Within PBE, ordered Ta$_{0.5}$Nb$_{0.5}$N (C2) is found to have a formation energy per atom of -1.14 eV atom⁻¹.
Within MACE-MPA-0 (machine-learned potential), ordered Ba$_{0.5}$Sr$_{0.5}$TiO$_{3}$ (Amm2) is found to have a formation energy per atom of -3.26 eV atom⁻¹.
Within PET-OMAD-S (machine-learned potential), SbSe$_{3}$ (P4/mmm) is found to have a formation energy per atom of 0.09 eV atom⁻¹.
Ti2SiGe3 (C2) was studied in PBE, where its formation energy per atom equals -0.44 eV atom⁻¹.
Zr$_{3}$CN$_{2}$ (Immm) was studied in PBEsol (remark: doubtful: it includes the strain energy of another functional's geometry), where its formation energy per atom equals -1.66 eV atom⁻¹.
InGa3O6 (R3) was studied in SevenNet-l3i5 (machine-learned potential), where its formation energy per atom equals -1.73 eV atom⁻¹.
H16As3PF4 (Cm) was studied in r2SCAN+D3(BJ)-ATM (remark: doubtful: it includes the strain energy of another functional's geometry), where its formation energy per atom equals -0.46 eV atom⁻¹.
Al$_{2}$SnO$_{5}$ (Cmcm) was studied in PBEsol, where its formation energy per atom equals -2.55 eV atom⁻¹.
Al$_{2}$CS (P3m1) was studied in MACE-MPA-0+D3(BJ) (machine-learned potential), where its formation energy per atom equals -0.58 eV atom⁻¹.
Within PBE+D3(BJ), ordered WSe$_{0.25}$S$_{1.75}$ (R3m) is found to have a formation energy per atom of -0.91 eV atom⁻¹.
Within SCAN, LiBeAs (P4/nmm) (remark: doubtful: it includes the strain energy of another functional's geometry) is found to have a formation energy per atom of -0.58 eV atom⁻¹.
W3MoSe3S3Te2 (Pm) was studied in PET-OMat-S+D3(BJ) (machine-learned potential), where its formation energy per atom equals -0.58 eV atom⁻¹.